{"formula": "clean (2 × 1) Si(001) surface", "case": "band of the bend of SiH bonded to two Si and Sn (the lower in wavenumber of 2 such; one mode per cell) at the reacting site after the step SiH4(g) → SiH3* + H* (at the two atoms of one dimer (bare Si and bare Sn)), 2.4 nm² cell", "xc": "r²SCAN+rVV10", "remark": "not checked against measurements; the product may have lower forms", "per-cell infrared absorption intensity for light polarized normal to the surface [km/mol]": 0.3}
{"formula": "amorphous mixed oxide of indium, gallium and zinc in the atomic proportions 3:2:1", "case": "Ga atom (bonded to 4 O; 3.74 Å from the defect) at an O vacancy (charge 0; the missing O was bonded to 3 In; nearest metals In at 1.7 Å, In at 2.0 Å, In at 2.3 Å, Ga at 3.0 Å and Ga at 3.5 Å)", "xc": "r²SCAN", "remark": "such values missed their lab check; a learned potential made the glass", "⁷¹Ga QCC (C_Q) [MHz]": -16.7, "η (EFG)": 0.89}
{"formula": "free-standing (112) slab of tetragonal (P42/nmc) HfO2 with 8 cation layers", "case": "indexed on a 3.6 × 3.6 × 5.2 Å cell, with 3 NH3 taken up on each face per 36 Å² cell", "xc": "r²SCAN+rVV10", "remark": "not checked against measurements; the film left that phase as it relaxed, and what it became depends on the search", "excess stress per surface transverse to the 5.04 Å cell edge (positive values tensile) [N/m]": -0.63}
{"formula": "zirconium mononitride", "sg": "Fm-3m, #225", "case": "Cd_{N}, rich limits set by the pure elements or spontaneous vacancies, ignoring other compounds", "xc": "optB86b-vdW on r²SCAN geometries", "remark": "not checked against measurements", "solution energy of Cd under Zr-rich conditions, relative to bulk Cd [eV]": 6.04, "solution energy of Cd under N-rich conditions, relative to bulk Cd [eV]": 8.86}
{"formula": "aqueous-phase reaction of H3PO4 with Sn(OH)3(OSnF3) to form SnF3(OP(O)(OH)2) and Sn(OH)4", "case": "undissociated molecules at 1 mol/L in pure water, no explicit solvent", "xc": "DLPNO-CCSD(T)/CBS//B3LYP-D4 plus ωB97M-V/SMD solvation", "remark": "checked against only a few measurements", "reaction free energy at 25 °C [kJ/mol]": 11.6}
{"formula": "cluster of 2 Ti atoms on α-cristobalite SiO2(101) terminated by 2.4 OSi(CH3)3 and 2.4 OH groups per square nanometer", "case": "unreacted with the surface", "xc": "r²SCAN+rVV10", "remark": "this method missed its lab check; may include a change of the surface itself; an atom lies within the surface; rests on an intact structure that is metastable against reacting with the surface; the flat form may be barely stable, or a saddle", "heaped or upright minus flat-lying energy difference [eV]": 0.92}
{"formula": "gaseous Mo(PH2)Cl3", "xc": "r²SCAN-D4//ωB97X-D3(BJ)", "remark": "the singlet is spin-contaminated, so the true gap may be twice this", "singlet–triplet splitting E(S) − E(T) [kJ/mol]": 39.8}
{"formula": "bare TiO2 anatase (101) surface", "case": "O atom (bonded to C, and to Ti of the surface) of intact adsorbed CF3COOH, coverage 0.86 per nm²", "xc": "HSE06 ΔSCF on r²SCAN+rVV10 geometries", "remark": "not checked against measurements", "O 1s BE shift (reference: O attached to C in CF3COOH vapor) [eV]": -1.18}
{"formula": "InAlP2", "sg": "P-4m2, #115", "case": "Ni_{Al}, with the pure elements as reservoirs", "xc": "rev-vdW-DF2 with HSE06 band edges", "remark": "not checked against measurements", "formation energy with the Fermi level at midgap [eV]": 2.05, "q minimizing the formation energy E_f(q) at E_F = E_g/2 above the VBM [e]": -1}
{"formula": "amorphous In-Zn mixed oxide with a molar In-to-Zn ratio of 2:1", "case": "H atom (neighbours In at 1.90 Å (which has 3 O), In at 2.00 Å (5 O); nearest O at 2.80 and 2.85 Å) at an O vacancy holding one H (charge 0; as H on metal; the missing O was bonded to 3 In; nearest metals In at 1.8 Å, In at 2.3 Å, In at 2.3 Å, Zn at 3.1 Å and In at 3.5 Å)", "xc": "HSE06 on r²SCAN geometries", "remark": "a learned potential made the glass; it may ionize in a larger cell; this form is never the stable one in HSE06", "spin-up minus spin-down s-electron count in the atomic PAW sphere [electrons]": 0.055}
{"formula": "initially bare tetragonal SrTiO3(001), TiO2-ended, after replacing 2.5 O per nm² by S", "case": "reaction O(surface) + H2S(g) → S(surface) + H2O(g), 1.21 nm² cell", "xc": "RPBE//r²SCAN+rVV10", "remark": "not checked against measurements; a rebuilt layer, which a real surface needn't reach", "avg. reaction energy, zero to current coverage [eV]": -0.86, "incremental reaction energy, averaged from 0.8 per nm² up to this coverage [eV]": -1.44}
{"formula": "a bilayer of PtSSe (S-Pt-Se from the bottom) on PtSSe (Se-Pt-S from the bottom) in AcB CaB stacking", "case": "sites lettered from the bottom, anions in capitals", "xc": "HSE06 on r²SCAN+rVV10 geometries", "remark": "not checked against measurements", "vacuum-aligned VBM (upper-side vacuum as zero, at 0.23 of the Γ-to-K path) [eV]": -5.558, "share of the VBM partial charge density in layer 1 from the bottom [%]": 47, "share of the VBM partial charge density in layer 2 from the bottom [%]": 53, "conduction band edge position E_c relative to the upper vacuum level, at 0.50 of the way from the zone center to M [eV]": -4.135, "projected weight of the lowest-energy conduction band state on layer 1 from the bottom [%]": 57, "projected weight of the lowest-energy conduction band state on layer 2 from the bottom [%]": 43}
{"formula": "AlBrI* → AlI* + Br* step on Al-terminated D0₂₃-ZrAl3(110)", "xc": "rev-vdW-DF2", "length of the breaking Al-Br bond in the transition state [Å]": 3.10, "modulus of the imaginary harmonic frequency of the transition structure on a rigid slab [cm⁻¹]": 58, "net QTAIM charge on the adsorbate in the transition state [e]": -0.90, "change in forward activation energy on including zero-point energy [eV]": -0.01}
{"formula": "2H-tungsten diselenide", "sg": "P6_3/mmc, #194", "case": "O_{Se}–v_{Se}, 2H polytype, at the measured lattice, charge 0, C3v symmetry, local vibrational mode: the highest of 2", "xc": "GGA-PBEsol", "harmonic vibrational wavenumber [cm⁻¹]": 556}
{"formula": "polar orthorhombic (Pca21) ZrO2 with Y on 6.25% of the cation sites and V on 6.25% of the cation sites", "case": "stress-free, one quasi-random Zr28Y2V2O64 cell, uniform polarization reversal through the tetragonal structure", "xc": "r²SCAN", "remark": "the same calculation in r2SCAN+rVV10 missed its lab check; probably an upper bound; real films switch at far lower fields", "E_c,int from the path's maximum slope, forward direction [MV/cm]": 9.3, "backward-switching intrinsic E_c, from the steepest gradient of the energy–polarization path [MV/cm]": 10.0}
{"formula": "reaction Ni(CH3N(CH3)CH2C(CH3)O)(dmap)* → Ni(dmap)* + CH3N(CH3)CH2C(CH3)O* on Al-terminated NiAl(100)", "case": "dmap: 1-dimethylamino-2-propoxide", "xc": "rev-vdW-DF2", "remark": "an earlier saddle may be higher", "length of the breaking Ni-C bond in the transition state [Å]": 2.27, "modulus of the imaginary harmonic frequency of the transition structure on a rigid slab [cm⁻¹]": 51, "net QTAIM charge on the adsorbate in the transition state [e]": -3.29, "change in forward activation energy on including zero-point energy [eV]": -0.06}
{"formula": "HfN", "sg": "Fm-3m", "case": "V migration by the vacancy mechanism, on Hf's site, paired with a vacancy of Hf", "xc": "RPBE on r²SCAN geometries", "remark": "not checked against measurements; activation energies built on it missed their lab check", "migration energy for three-dimensional diffusion [eV]": 3.50, "highest transition-state energy among the impurity hops, referenced to the ground-state impurity–vacancy complex [eV]": 2.97}
{"formula": "bare (110) face of GaAs", "case": "B atom (bonded to 3 F, and to As of the surface) of intact adsorbed BF3, coverage 0.74 per nm²", "xc": "r²SCAN ΔSCF on r²SCAN+rVV10 geometries", "remark": "not checked against measurements", "E_B(B 1s) − E_B(B 1s of B bonded to 3 F in gas-phase BF3) [eV]": -4.73, "initial-state contribution to the B 1s core-level shift relative to B bonded to 3 F in gas-phase BF3 [eV]": -0.70, "core-hole screening part of the B 1s CLS relative to B coordinated to 3 F in an isolated BF3 molecule [eV]": -4.03}
{"formula": "H diffusion along the coincidence interface of Mo(110) with Si-terminated 3C-SiC(111)", "case": "matched at 6:5 surface cells, rotated by 19.5°, SiC strained by 2.3% and 0.2%", "xc": "GGA-PBEsol", "remark": "the same calculation in r2SCAN missed its lab check; an idealized interface", "[-111] diffusion activation energy, migration plus any defect formation [eV]": 0.51, "[1-12] diffusion activation energy, migration plus any defect formation [eV]": 0.51, "minimum activation energy over directions, referenced to bulk diffusion [eV]": 0.35, "Q_gb − Q_v + E_seg (minimum over directions, E_seg < 0 for segregation) [eV]": -0.44}
{"formula": "zinc-blende SiGe", "case": "Ni_{Si}, an ordered alloy, charge +1, spin 1/2, about C3v symmetry, nucleus: Ge with 1 Ni at 2.31 Å and 3 Si at 2.41 Å, 2.31 Å from the atom with the most spin", "xc": "r²SCAN on HSE06 geometries", "remark": "sensitive to the k-mesh", "site spin magnetisation (Voronoi-cell integration) [electrons]": 0.158}
{"formula": "fluorinated α-Al2O3(0001), with 5.1 terminal F and 5.1 bridging F per nm²", "case": "recoil ejection of Al from the surface, kick along the outward normal to the Al atom, which has 5 Al-O and 1 Al-F bonds to the surface and lies 3.24 Å below the highest atom, 1.37 nm² cell at 0 K, one trajectory after a recoil of 24.94 eV", "xc": "r²SCAN molecular dynamics", "potential energy change at 33.89 fs [eV]": 12.70, "potential energy change at 39.78 fs [eV]": 14.67, "potential energy change at 47.28 fs [eV]": 15.81, "potential energy change at 55.07 fs [eV]": 15.29, "potential energy change at 61.79 fs [eV]": 14.73, "potential energy change at 70.11 fs [eV]": 15.02}
{"formula": "ruthenium metal", "sg": "P6_3/mmc, #194", "case": "Mn_{Ru}, 96-site supercell", "xc": "r²SCAN", "remark": "the functionals find different magnetic states", "Mn site moment, m(Mn) [Bohr magnetons]": 3.21}
{"formula": "initial complex of ZrHCl3 with AlH3 on the gas-phase ligand-exchange pathway to ZrH2Cl2 + AlH2Cl", "case": "singlet", "xc": "ωB97X-D3(BJ)", "zirconium–chlorine distance for the bond that the reaction cleaves [Å]": 2.33, "Mayer bond order of the reaction's scissile Zr–Cl bond": 1.12, "aluminum–hydrogen distance for the bond that the reaction cleaves [Å]": 1.66, "Mayer bond order of the reaction's scissile Al–H bond": 0.61, "separation of the zirconium and hydrogen atoms between which the reaction forms a bond [Å]": 2.10, "MBO of the Zr–H bond that forms in the reaction": 0.34}
{"formula": "beta-Ga2O3", "sg": "C2/m", "case": "Fe on Ga's site, charge -1, spin 2, on the Ga site with 6 O at a mean 2.00 Å, about Cs symmetry, nucleus: Ga with 4 O at 1.81 to 1.87 Å, 3.34 Å from the atom with the most spin, mean of 2 alike", "xc": "HSE", "⁶⁹Ga quadrupole coupling constant [MHz]": 19.1, "quadrupole asymmetry parameter": 0.09, "site spin magnetisation (Voronoi-cell integration) [electrons]": 0.005, "site-projected net spin of s character (PAW sphere) [electrons]": 0.002, "p-projected spin magnetization within the atom's PAW sphere [electrons]": 0.002, "d-orbital spin population in the atom's PAW sphere [electrons]": 0.001}
{"formula": "amorphous mixed oxide of indium, gallium and zinc in the atomic proportions 1:1:4", "case": "O atom (bonded to 1 In, 1 Ga and 1 Zn; 3.23 Å from the defect) at an O vacancy holding one H (charge +1; as H on metal; the missing O was bonded to 2 In and 2 Zn; nearest metals In at 1.9 Å, Zn at 2.0 Å, Zn at 2.2 Å, In at 3.0 Å and Ga at 3.0 Å)", "xc": "HSE06 on r²SCAN geometries", "remark": "such values missed their lab check; a learned potential made the glass", "oxygen-17 quadrupolar coupling C_Q [MHz]": 3.85}
{"formula": "extra Rh atom in ordinary-density amorphous SiO2 built by bond switching", "case": "charge -1, Fermi level at mid-gap, mean over cells' lowest sites", "xc": "HSE06 on r²SCAN geometries", "remark": "not checked against measurements; the glass is a bond-switching model", "formation energy with μ_Rh set to the energy of an isolated Rh atom [eV]": 0.81}
{"formula": "amorphous Ga-Zn mixed oxide with a molar Ga-to-Zn ratio of 5:1", "case": "Ga atom (with a share of the trapped electrons; neighbours O at 1.84, 1.87 and 1.98 Å; nearest metal Ga at 2.43 Å; 1.54 Å from the defect) at an O vacancy holding one H (charge -1; as H on metal; the missing O was bonded to 3 Ga; nearest metals Ga at 1.5 Å, Ga at 1.5 Å, Ga at 1.8 Å, Ga at 3.3 Å and Ga at 3.5 Å)", "xc": "r²SCAN", "remark": "not checked against measurements; a learned potential made the glass; metals trap two of the electrons; without the cell's charged background, about 0.2 eV higher per unit of positive charge; with the core hole its sign may differ", "initial-state Ga 1s core-level binding energy shift relative to the Ga average in the defect-free film [eV]": 0.07, "initial-state gallium 1s core-electron binding energy minus that of the same atom without the defect [eV]": -0.18}
{"formula": "bixbyite indium sesquioxide", "sg": "Ia-3, #206", "case": "Si_{O}, charge +4, Si relaxed off the site, like an interstitial beside a vacancy, no free-carrier scattering, 1e20 defects/cm³", "xc": "HSE06 (partly with r²SCAN force constants) + T-matrix and Boltzmann transport", "remark": "the same calculation in r2SCAN missed its lab check on dopants that give free carriers; the defect's scattering is probably a little low", "phonon thermal conductivity at 300 K with defect-induced force-constant changes but no mass difference [W/m·K]": 6.44}
{"formula": "the gas-phase ion-pair formation e⁻ + AsMe2(OiPr) → AsMe(OiPr)⁺ + CH3⁻ + e⁻", "xc": "r²SCAN-D4//ωB97X-D3(BJ)", "remark": "not checked against measurements", "thermochemical threshold at 0 K [eV]": 9.73}
{"formula": "amorphous In-Ga-Zn oxide (In:Ga:Zn = 2:3:1)", "case": "O atom (bonded to 3 Ga; 2.98 Å from the defect) at an O vacancy (charge 0; the missing O was bonded to 1 In and 2 Ga; nearest metals Ga at 1.7 Å, Ga at 1.8 Å, In at 2.6 Å, In at 3.2 Å and Zn at 3.5 Å)", "xc": "r²SCAN", "remark": "not checked against measurements; a learned potential made the glass; with the core hole its sign may differ", "initial-state O 1s core-level binding energy shift relative to the O average in the defect-free film [eV]": 0.25, "initial-state oxygen 1s core-electron binding energy minus that of the same atom without the defect [eV]": 0.07}
{"formula": "near-interfacial V_O center in the SiO2 (amorphous)/β-Ga2O3(-201) stack", "case": "0.9 Å into the β-Ga2O3 from interface 2, at a site bonded to 3 Ga, Fermi level at the VBM of β-Ga2O3, against O2 molecules", "xc": "r²SCAN", "remark": "one site in one model; not converged with the cell's size; not checked against measurements", "ΔH_f (q = +2) [eV]": 1.35}
{"formula": "amorphous Ga-Zn mixed oxide with a molar Ga-to-Zn ratio of 1:1", "case": "H atom (neighbours Ga at 1.67 Å (which has 4 O), Zn at 1.76 Å (3 O); nearest O at 2.61 and 2.62 Å) at an O vacancy holding two H (charge 0; as two H on metals; the missing O was bonded to 2 Ga and 1 Zn; nearest metals Ga at 1.8 Å, Zn at 2.0 Å, Zn at 3.0 Å, Zn at 3.1 Å and Ga at 3.2 Å)", "xc": "HSE06 on r²SCAN geometries", "remark": "such values missed their lab check, which had only other elements; a learned potential made the glass; includes a lasting rearrangement of the glass", "²H quadrupolar coupling constant (C_Q) [MHz]": 0.081, "η (EFG)": 0.15}